Computed values

Crystal & Space group & System & Theory & Remark & Result \\
\hline
the reaction cyclo[C(CH3)(SiH2)CHCHCHCH]* → cyclo[C(CH3)(SiH)CHCHCHCH]* + H* on Si-terminated ZrSi2(021) (axes c < a < b) & - & - & r2SCAN+rVV10//rev-vdW-DF2 & not checked against measurements & energy change of the surface reaction, each species adsorbed on its own -0.33 eV \\
R3m-structured InGaZnO$_{4}$ with 4.9×10²⁰ Sb atoms per cubic centimeter in place of 4% of its Zn atoms & - & host crystal with unmixed Ga and Zn layers at its undoped r2SCAN lattice constants, regularly spaced neutral dopants on sites with mirror symmetry only, without spin-orbit effects & r2SCAN & the same calculation in HSE06 missed its lab check & computed bandgap shift upon doping, measured between the host-like band edges 0.298 eV \\
bixbyite In$_{2}$O$_{3}$ & Ia$\bar{3}$, No. 206 & $\mathrm{Ag_{In}}$ center, most favourable atomic arrangement for each defect charge & DD-r2SCAN & the supercell may bias an open shell's anisotropy; not checked against measurements & lowest eigenvalue of the elastic dipole tensor in charge state +1, with the Fermi level at the VBM (positive for lattice expansion) -5.7 eV; intermediate principal value of the elastic dipole tensor (positive = expansive) for charge state +1, Fermi level at the VBM -1.9 eV; P$_{1}$ in the +1 charge state for E$_{F}$ = E$_{v}$ (elastic dipole principal values ordered P$_{1}$ ≥ P$_{2}$ ≥ P$_{3}$, positive for dilatation of the crystal) -0.5 eV \\
substrate-free cubic CeO$_{2}$ film (Fm-3m fluorite phase, (110) orientation, 8 cation layers) & - & O-to-N exchange at 3:2, 1× per face per 42 Å² cell & r2SCAN+rVV10 & not checked against measurements & out-of-plane distance between metal-ion layers 1 and 2, numbered from each free surface and averaged over the two 1.782 Å; out-of-plane distance between metal-ion layers 2 and 3, numbered from each free surface and averaged over the two 1.908 Å; out-of-plane distance between metal-ion layers 3 and 4, numbered from each free surface and averaged over the two 1.928 Å; out-of-plane distance between metal-ion layers 4 and 5, numbered from each free surface and averaged over the two 1.912 Å \\
indium zinc oxide (amorphous, 2 In per 1 Zn) & - & Zn atom (bonded to 5 O; 3.82 Å from the defect) at an O vacancy holding one H (charge +1; as H on metal; the missing O was bonded to 3 In and 1 Zn; nearest metals In at 2.3 Å, In at 2.4 Å, In at 2.4 Å, Zn at 2.7 Å and In at 2.9 Å) & HSE06 on r2SCAN geometries & such values missed their lab check; a learned potential made the glass; the structure isn't a minimum in HSE06; includes a lasting rearrangement of the glass & ⁶⁷Zn C_Q 12.3 MHz \\
gaseous Zr(MeCp)2 & - & name: bis(methylcyclopentadienyl)zirconium & binary-encounter-Bethe (BEB) theory on G0W0 levels//ωB97X-D3(BJ) & not checked against measurements & total electron-impact ionization cross section at 50 eV 37.1 Å²; total electron-impact ionization cross section at 70 eV 38.2 Å²; total electron-impact ionization cross section at 100 eV 36.4 Å²; total electron-impact ionization cross section at 200 eV 28.1 Å²; total electron-impact ionization cross section at 500 eV 16.2 Å²; total electron-impact ionization cross section at 1000 eV 9.75 Å² \\
gallium zinc oxide (amorphous, 2 Ga per 1 Zn) & - & O atom (neighbours Ga at 1.83 Å (which has 4 O), Ga at 1.93 Å (4 O), Ga at 2.11 Å (5 O); 1.51 Å from the defect) at an O vacancy (charge +2; the missing O was bonded to 3 Ga; nearest metals Ga at 1.9 Å, Ga at 1.9 Å, Ga at 2.1 Å, Ga at 3.2 Å and Zn at 3.5 Å) & r2SCAN & such values missed their lab check; a learned potential made the glass; includes a lasting rearrangement of the glass & ¹⁷O quadrupolar coupling constant C_Q 5.51 MHz; electric-field-gradient (EFG) asymmetry η 0.35 \\
a Ga dangling bond (backed by three N) near the interface of SiO2 on GaN(1-100) & - & 0.7 Å into the GaN from interface 2, total charge 0, reaction: Ga• + H2O → Ga-OH + H & r2SCAN & one path at one site in one model; not checked against measurements & relative energy of the final state (zero: separated neutral dangling bond and H$_{2}$O gas molecule) 1.25 eV \\
(2×1) Ge(001) with H termination everywhere else & - & band of the rock of GeH3 bonded to Ge (4 modes per cell) at the reacting site after the step Ge2H6(g) → GeH3* + GeH3* (at the two atoms of one dimer (bare Ge and bare Ge)), 2.6 nm² per periodic cell & r2SCAN+rVV10 & not checked against measurements; the product may have lower forms & I$_{IR}$ per cell (E ⊥ surface) 0.4 km/mol \\
free-standing ZrO$_{2}$ slab (parent phase: cubic Fm-3m, orientation: (111), cation layers: 5) & - & H$_{2}$O adsorbed on both faces, 2 per 45 Å² on each & LDA on r2SCAN+rVV10 geometries & not checked against measurements; the film left that phase as it relaxed, and what it became depends on the search; sensitive to the arrangement of H & absolute difference in E$_{vac}$ between the top and bottom surfaces 0.00 eV \\
amorphous In-Ga oxide (In:Ga = 1:2) & - & O atom (bonded to 1 In and 2 Ga at 1.83 to 2.09 Å) (the 3rd highest in coupling of 3 such), defect-free, quenched sample 6 & r2SCAN & such values missed their lab check; a learned potential made the glass & ¹⁷O quadrupolar coupling constant C_Q 5.22 MHz; electric-field-gradient (EFG) asymmetry η 0.48 \\
Ru at the Ir(111)/Ti(0001) coincidence interface & - & solute coverage 1 atom per 1.02 nm², 16:13 coincidence cell, 13.9° rotation, Ti strained 2.7% and 2.7% & r2SCAN & not checked against measurements; an idealized interface, with no sites tried inside the Ti; the interface's composition is only metastable; a lower structure may exist & lowest segregation energy, referenced to a substitutional site in bulk Ir (negative values favour segregation) 0.04 eV \\
amorphous In-Ga oxide (In:Ga = 3:1) & - & O atom (neighbours In at 2.03 Å (which has 6 O), In at 2.09 Å (5 O), In at 2.16 Å (6 O)), defect-free, quenched sample 7, 1 eV broadening, energy scale calibrated to ZnO's measured peak & r2SCAN with a full core hole & not checked against measurements; a learned potential made the glass & maximum cross-section σ$_{max}$ of the 1st of 3 O K-edge absorption peaks 1.13 Mb; O K-edge absorption cross section at the 2nd of 3 peaks 0.75 Mb; oxygen K-edge X-ray absorption cross section at peak 3 of 3 0.44 Mb \\
clean Ru(0001) & - & C atom (bonded to 3 H and Si; one of 6 alike) of intact adsorbed SiMe3(NHSiMe3), adsorbate coverage of 0.99 per nm² & r2SCAN ΔSCF on r2SCAN+rVV10 geometries & not checked against measurements; at best metastable, as a reacted form is lower; the hole is probably overscreened in this small cell; a charge-transfer final state, so the main line may lie higher & core-level C 1s binding-energy shift (relative to C bonded to 3 H and Si in gaseous SiMe3(NHSiMe3), after adding the adsorbate-free surface's work function) 0.10 eV \\
gallium zinc oxide (amorphous, 1 Ga per 1 Zn) & - & Ga atom (bonded to 4 O; 3.96 Å from the defect) at an O vacancy (charge 0; the missing O was bonded to 4 Zn; nearest metals Zn at 1.8 Å, Zn at 1.8 Å, Zn at 1.9 Å, Zn at 3.0 Å and Ga at 3.3 Å) & LAK on r2SCAN geometries & such values missed their lab check; a learned potential made the glass; the sign means little, as η is near 1 & ⁷¹Ga quadrupole coupling constant (C_Q) -18.3 MHz \\
Ag_Mo defect 2.4 Å beneath the Si-terminated hexagonal MoSi$_{2}$(10$\bar{1}$1) surface & - & - & RPBE on rescaled rev-vdW-DF2 geometries & the same calculation in rev-vdW-DF2 missed its lab check on pure metals; metastable, as a structure with a displaced host atom lies lower & reaction energy ΔE for host + Ag(s) → Ag-substituted host + Mo(s) 2.87 eV; seg. energy (ref. like site at depth 4.6 Å, negative favors this site) -0.58 eV \\